At the DFT-r2SCAN level, Sr2AgF7 (P21/c) shows a ΔHf of -3.02 eV/atom.